Calculations on a C atom (bonded to 3 H and C) of intact adsorbed SiMe3(OEt) on amorphous HfO2 with a surface OH density of 6.7 nm⁻² (coverage 0.84 per nm²) with PBEsol ΔSCF on r²SCAN+rVV10 geometries (remark: not checked against measurements; one small patch, and a learned potential made the glass) yield a core-level C 1s binding-energy shift (relative to C bonded to 3 H and C in gaseous SiMe3(OEt)) of -0.88 eV.
With PBE0-D3(BJ)//ωB97X-D3(BJ), we obtain for the reaction HfF4(AsH3)(g) → HfF4(g) + AsH3(g) (remark: not checked against measurements) a bond dissociation energy at 0 K of 0.31 eV.
With r2SCAN, we obtain for oxygen vacancy near the interface of (0001)-oriented Al0.25Ga0.75N with Al2O3 (4.7 Å into the amorphous Al2O3 from interface 2, the N face, (000-1), of Al0.25Ga0.75N against Al2O3, at a site bonded to 3 Al) (remark: one site in one model; a lower structure may be missing; the same calculation in HSE06 missed its lab check) an ε(+2/+1) − E_VBM, Al0.25Ga0.75N of 2.09 eV.
Calculations on AlMe3 adsorbed on chlorinated rutile TiO2(110), with 2.6 terminal Cl and 2.6 bridging Cl per nm² (coverage 0.87 per nm², intact) with ωB97M-V//r²SCAN+rVV10 (remark: not checked against measurements; depends on the slab's thickness; at best metastable, as a reacted form is lower in r2SCAN+rVV10) yield an E(adsorbate/surface) − E(surface) − ½E(Al2Me6) of -0.80 eV.
Calculations on the (20-23) twin boundary in WC-type MoP with PBEsol (remark: not checked against measurements) yield an excess energy of the grain boundary per unit area of 1.195 J m-2.
Calculations on polar orthorhombic (Pca21) HfO2 with Mg on 3.12% of the cation sites and compensating vacancies on 1.56% of the O sites (clamped to the polar phase's (111) plane at -2% biaxial strain, in its own lowest orientation, one quasi-random Hf31MgO63 cell) with LDA (remark: not checked against measurements) yield an energy relative to the polar orthorhombic Pca2_1 film of 0.0 meV per formula unit.
Calculations on a substitutional Pt impurity at the Si site in zinc-blende SiGe (an ordered alloy, in its lowest form at each charge) with DD-r²SCAN (remark: the same atoms are lower as another defect; the spin is unsure; not checked against measurements) yield a minimum principal component of the elastic dipole tensor for q = 0 (positive = expansive) of -3.9 eV, an intermediate principal elastic dipole component, charge 0 (sign convention: positive = expansive) of -3.9 eV and a largest eigenvalue of the defect force-dipole tensor at charge 0 (positive when the defect expands the lattice) of 9.3 eV.
Calculations on HF-assisted hydrolysis of the Si–O bond in the SiO2 cluster model Si(OH)2F-OSi(OH)3 in aqueous solution (3 further explicit waters, etchant at 1 mol/L, associative path) with PBE0-D3(BJ)/SMD//B3LYP-D4 (remark: this method missed its lab check) yield a relative Gibbs energy of the pre-reactive complex (25 °C, separated reactants as zero) of 6.5 kJ mol⁻¹, a ΔG_IM relative to the sum of the isolated reactants (adduct intermediate, T = 25 °C) of 43.1 kJ mol⁻¹, a G(TS2) − ΣG(isolated reactants) for Si–O bond breaking with 3 H transfers at 25 °C of 78.1 kJ mol⁻¹ and a ΔG_PC relative to isolated reactants (T = 25 °C) of 18.3 kJ mol⁻¹.
Calculations on interstitial Si in α-quartz SiO2 (P3221) (charge +4, C1 symmetry) with HSE06 at r²SCAN's lattice (remark: further local modes may be missing) yield an average distance between the defect Si atom and 2 neighboring O atoms of 1.571 Å.
With transition-state theory on rev-vdW-DF2//r²SCAN+rVV10, we obtain for the reaction Si2Cl6 → Si(SiCl3)Cl2* + Cl* at a full inhibitor layer of aniline (bound by aniline → C6H6N* + ½ H2; 2.0 per nm²), less one molecule per cell, on bare W(110) slab (1.48 nm² cell, gas at 10 Pa) (remark: not checked against measurements; an upper limit; other bonds change too; with estimated vibrations) a log10 of the net turnover frequency in s⁻¹ at 250 °C, neglecting competing reactions of 4.1, a log10 of the net turnover frequency in s⁻¹ at 400 °C, neglecting competing reactions of 4.1 and a log10 of the net turnover frequency in s⁻¹ at 550 °C, neglecting competing reactions of 4.0.
With r²SCAN+rVV10, we obtain for AlN in the flat-layer P6_3/mmc-type hexagonal structure (planarity imposed), with Mg on 16.7% and Ti on 16.7% of cation sites (stress-free, one quasi-random Al32Mg8Ti8N48 cell) an ECN of Al of 4.6, a mean bond length of aluminum atoms of 1.957 Å, an ECN of Mg of 4.9, a mean bond length of magnesium atoms of 2.077 Å, an ECN of Ti of 4.7 and a mean bond length of titanium atoms of 1.980 Å.
With r2SCAN, we obtain for Cl in an interstitial position in monoclinic zirconium oxide (P21/c) a nearest-neighbour Cl–O distance, charge state 0 of 2.18 Å.
Calculations on a Se substitutional neighboring a B substitutional in elemental silicon (charge +1, atom: Se with 1 B at 2.46 Å and 3 Si at 2.50 Å, part of the defect) with r²SCAN ΔSCF (remark: such values missed their lab check, which had only other elements; one k-point can split like atoms by about 0.3 eV) yield a Se 3d initial-state CLS vs. Se_Si (q = 0) of 0.78 eV.
With HSE06 on r²SCAN geometries, we obtain for a Ga atom (bonded to 4 O; 3.49 Å from the defect) at interstitial H (charge -1; as H on metal; nearest metals Zn at 1.6 Å, Ga at 2.6 Å, Zn at 2.6 Å, Zn at 3.0 Å and Ga at 3.1 Å) in amorphous Ga-Zn oxide (Ga:Zn = 1:1) (remark: such values missed their lab check; a learned potential made the glass; usually not the lowest form at this charge) a ⁷¹Ga QCC (C_Q) of -16.9 MHz.
Calculations on wurtzite-type AlN with calcium substituted on 8.33% and hafnium on 8.33% of the cation sites ((0001) film at +3% biaxial strain, one quasi-random Al40Ca4Hf4N48 cell) with r²SCAN+rVV10 (remark: this method missed its lab check) yield an electromechanical coupling coefficient k_t² of 21.5 %.
Calculations on the pre-reactive complex for the silylation reaction CuCl + SiHCl3 → Cu(SiCl3) + HCl in the gas phase (singlet) with PW6B95-D3(BJ)//ωB97X-D3(BJ) (remark: not checked against measurements) yield an enthalpy change from the free reactants at 298 K of -77.6 kJ mol⁻¹.
With r2SCAN, we obtain for an O atom (bonded to 2 In and 1 Zn; 3.95 Å from the defect) at an O vacancy holding two H (charge +2; as one H on metal and a hydroxyl; the missing O was bonded to 2 In and 1 Zn; nearest metals In at 2.1 Å, In at 2.1 Å, Zn at 2.6 Å, Zn at 3.6 Å and Zn at 3.6 Å) in amorphous InGaZnO4 of low density (5.53 g/cm³) (remark: not checked against measurements; a learned potential made the glass; without the cell's charged background, about 0.2 eV higher per unit of positive charge; with the core hole its sign may differ) an initial-state oxygen 1s core-electron binding energy minus its mean value in the film without defects of -0.56 eV and an initial-state chemical shift of the O 1s XPS binding energy from the same atom's defect-free value of 0.07 eV.
With r²SCAN+rVV10//rev-vdW-DF2, we obtain for breakdown of CHCHCHCHC already adsorbed on Al/Ni-terminated NiAl(110) into CHCHCHC* and CH* (remark: not checked against measurements) a Δ_rE for separately adsorbed species of 0.46 eV.
Calculations on gaseous BH(NEt2)⁺ (singlet, cation of: (diethylamido)hydridoboron) with ωB97X-D3(BJ) yield a Hirshfeld charge on B of 0.42 e, a Hirshfeld charge on the terminal H atom bonded to the central B of 0.05 e and a Hirshfeld partial charge on the diethylamino group of 0.52 e.
Calculations on a surface Al atom (bonded to 4 O, and to Cl of the adsorbate; 1.0 Å below the adsorbate-free surface's top heavy atom) beside reacted HfCl4 (split into Cl3Hf (on Al and O) and Cl (on Al)) on bare a-Al2O3 (coverage 0.90 per nm²) with r²SCAN+rVV10 (remark: one small patch, and a learned potential made the glass; other products may be lower) yield a minimum bond distance r_min(Al–O) of 1.80 Å, a longest Al-O bond distance of 1.91 Å and a bond length between surface Al and adsorbate Cl of 2.23 Å.
Calculations on a C atom (in C3H9Si; bonded to 3 H and Si; C-Si 1.92 Å) of reacted SiMe3Cl (split into C3H9Si (on Ta) and Cl (on Ta)) on distorted, bare (100) slab of cubic TaN (coverage 0.65 per nm²) with RPBE ΔSCF on r²SCAN+rVV10 geometries (remark: its lab check passed, but had no case like this; the thin slab distorts; the surface is metastable, as it has a lower form; the slab is probably too thin, so it may be 0.4 eV off; other products may be lower) yield a C 1s core-electron binding energy (CEBE) from E_F on a scale anchored to one measured line of 284.34 eV.
With transition-state theory on r²SCAN+rVV10, we obtain for MoCl5 adsorbed on a full inhibitor layer of bis(dimethylamino)dimethylsilane (bound by SiMe2(NMe2)2 → SiC6H17N2* + ½ H2; 1.9 per nm²), less one molecule per cell, on bare Ru(0001) slab (1.57 nm² cell) (remark: not checked against measurements; with estimated vibrations) a molecular desorption activation energy from the local Arrhenius slope at 400 °C of 6.11 eV, a log10 of the prefactor of molecular desorption in s⁻¹ at 400 °C of 18.6, a log10 of the first-order rate constant for molecular desorption in s⁻¹ at 250 °C of -40.3, a log10 of the first-order rate constant for molecular desorption in s⁻¹ at 400 °C of -27.2 and a log10 of the first-order rate constant for molecular desorption in s⁻¹ at 550 °C of -18.8.
With PBEsol ΔSCF on r²SCAN+rVV10 geometries, we obtain for a surface Ge atom (bonded to H and 3 Ge; 2.1 Å below the surface's top heavy atom; one of 4 alike) of SH/H-terminated Ge(100)-(2×1) (one of each per dimer, all SH on the same side of the dimer row) (remark: its lab check passed, but had no case like this; a 3p hole stands in for the 3d one) a Ge 3d5/2 binding energy (referenced to the vacuum level, calibrated to one measured line) of 34.26 eV and a XPS chemical shift of Ge 3d5/2 from the substrate component of 0.08 eV.
Calculations on [TiOF3(OH)]2− in water (square pyramidal, singlet) with ωB97M-V/SMD//B3LYP-D4 with 12 explicit outer waters yield a total intrinsic atomic orbital (IAO) charge on the outer waters of -0.50 e.
Calculations on an adlayer of CO on Ru/Si-terminated CsCl-type RuSi(110) (0.97 nm² cell) with r²SCAN+rVV10//rev-vdW-DF2 (remark: not checked against measurements; a forced packing, past saturation) yield an adsorption energy per adsorbate averaged over the adlayer, 13.4 per square nanometre, negative if bound of -0.91 eV and an adsorption energy per adsorbate averaged over the adlayer, 14.4 per square nanometre, negative if bound of -0.75 eV.
With ωB97X-D3(BJ), we obtain for gaseous V(O)Me2⁺ (singlet, cation of: dimethyloxovanadium) a Hirshfeld charge on V of 0.85 e, a Hirshfeld charge on O of -0.17 e and a Hirshfeld charge on each CH3 ligand of 0.16 e.
With PBEsol + Kubo-Greenwood, we obtain for Al randomly substituted for Ti in Al2Ti (Cmmm) (6.2 per 100 lattice sites, or 19% of the Ti sites, atoms at rest, averaged over directions) (remark: not checked against measurements) a residual resistivity ρ_0 of 106 μΩ-cm and a ratio of residual resistivity ρ_0 to defect content of 17 μΩ cm per % of sites.
With r²SCAN with HSE06 band edges, we obtain for Cl in an interstitial position in tetraboron carbide (Cm) (in the growth that favours it most, with chemical potentials relative to the elements of -1.44 eV for Cl) (remark: a lower state may be missing; not checked against measurements) a defect formation energy ΔH_D,q (q = -2, E_F = E_V) of 15.67 eV and a defect formation energy ΔH_D,q (q = -3, E_F = E_V) of 18.80 eV.
Calculations on solid W(C2HF2N)(CO)5 (C2HF2N has SMILES [C-]#[N+]C(F)F) (molecular crystal, space group P-1, 2 formula units per primitive cell, hypothetical packing copied from the Cr analogue) with r²SCAN+rVV10//rev-vdW-DF2 (remark: the same calculation in rev-vdW-DF2 missed its lab check on differences between like compounds; melting and decomposition are ignored; a very soft mode may overstate the entropy and pressure) yield a log₁₀(P_sat/Pa) at -50 °C of -5.5, a log₁₀(P_sat/Pa) at 0 °C of -1.0, a log₁₀(P_sat/Pa) at 25 °C of 0.7, a log₁₀(P_sat/Pa) at 50 °C of 2.1 and a T_sub at a vapor pressure of 1 Torr of 323 K.
With r²SCAN+rVV10, we obtain for the reaction aniline → NHPh* + H* (by N-H scission) on bare Pt(111) slab (1.07 nm² cell) (remark: its electronic state is in doubt) a d_TS(N–H) of the bond cleaved in the reaction of 1.55 Å, a lower bound on the magnitude of the imaginary vibrational frequency at the transition state of 854 cm⁻¹ and a zero-point correction to the activation energy measured from the separated reactants of -0.20 eV.
Calculations on the Shockley partial of 90° character in cadmium(II) telluride (F-43m) (Burgers vector 1/6⟨112⟩, line along ⟨110⟩, glide plane (111), lowest core structure found, dipole array with cores 21 Å apart) with dielectric-dependent r²SCAN hybrid on r²SCAN geometries (remark: the same calculation in HSE06 missed its lab check; the cell has little or no gap, so it may not be converged) yield a highest occupied electronic state of the two cores, referenced to the bulk valence band edge (bulk E_g = 1.82 eV) of 1.14 eV and a lowest unoccupied state above the bulk valence band maximum, over both dislocation cores, for a bulk band gap of 1.82 eV of 1.64 eV.
Calculations on amorphous indium gallium zinc oxide (In:Ga:Zn = 4:1:1 in atomic ratio) with interstitial fluorine (at a site where it rests at charge -1 as a fluoride ion, with F bonded to Zn at 2.00 Å, Ga at 2.04 Å, Fermi level at the conduction band minimum, against ½F2) with HSE06 (relaxed in HSE06) (remark: a learned potential made the glass; not checked against measurements; one site in one model) yield an E_form, charge state -1 of -2.80 eV.